Simulation summary

Within DFT (PBE), SnGe₃O₈ [Cmmm] (-4.5% [001] uniaxial strain, lateral dimensions fixed) is found to have a calculated Eg^dir of 1.574 eV. KBa₂Co₃O₆ [Fmm2] was studied in PBE+U, where its lattice parameter a equals 11.28 angstrom, its lattice parameter b equals 15.05 angstrom and its lattice parameter c equals 8.917 angstrom. Within MACE-MPA-0 (machine-learned potential), CaBe₂As₂ [P3̄m1] is found to have a ΔHf of -0.6 eV/atom. Within PBE+D3(BJ), TaSSe [P6̄m2] is found to have a V/N of 20 Å³/atom. Within HSE06 hybrid DFT, Cs₂PtF₆ [P3̄m1] is found to have a calculated Eg^dir of 4.810 eV. Within MACE-MPA-0 (machine-learned potential), rock-salt InN [Fm-3m] (+0.8% uniaxial strain along [001]) is found to have an E(ε) − E(0) of 0.505 meV atom⁻¹ and a σ (uniaxial, tension positive) of 1.542 GPa. Within DFT (PBEsol), InGa₂PBi₂ [I4̄m2] (+2% strain applied along the [100] axis) is found to have a DOS within ~0.2 eV of EF of 0.157 states/eV per atom, an E(ε) − E(0) of 1.446 meV atom⁻¹ and a σ (uniaxial, tension positive) of 0.878 GPa. Ag4CuAl5 [P-6m2] was studied in DFT (PBEsol), where its lattice parameter a equals 2.901 angstrom, its lattice parameter c equals 21.41 angstrom, its volumetric mass density equals 6.701 g/cc and its mean nearest-neighbor separation equals 2.696 angstrom. Ge₃Sn [Cmmm] was studied in r2SCAN meta-GGA, where its DOS within ~0.2 eV of EF equals 0.411 states/eV per atom. Within PET-OMAD-S (machine-learned potential), BaSrPt2As2 [P-3m1] (-3% uniaxial strain along [11-20]) is found to have a V/N of 24 Å³/atom. Within rev-vdW-DF2, WTiSe₄ [P6̄m2] is found to have a volumetric mass density of 7.144 g/cc, a mean nearest-neighbor separation of 2.555 angstrom, a lattice parameter a of 3.380 angstrom, a lattice parameter c of 12.86 angstrom and an avg. NN distance at the Ti site (6 neighbors) of 2.550 angstrom. A sheet of GeSe (biaxial in-plane strain ε = +1.6%) was studied in PW91, where its E(ε) − E(0) equals 2.945 meV atom⁻¹ and its average in-plane stress (tensile positive) equals 0.768 N/m. Within PET-OMAD-S+D3(BJ) (machine-learned potential), MgSbSe₃ [R3̄] is found to have a single-crystal elastic constant C44 of 15.06 GPa and a polycrystalline Poisson's ratio ν (Hill average) of 0.252. CdI2-type MgBr2 [P-3m1] was studied in PBE+rVV10L, where its single-crystal elastic constant C33 equals 16.44 GPa, its single-crystal elastic constant C44 equals 3.38 GPa and its polycrystalline Poisson's ratio ν (Hill average) equals 0.266. Within DFT (PBE), In₃GaAl₂N₆ [P3m1] (-0.8% strain applied along the [112̄0] axis) is found to have a calculated band gap of 0.3 eV. SrSc2ZrO6 [P4/mmm] was studied in MACE-MPA-0 (machine-learned potential), where its V/N equals 13 Å³/atom.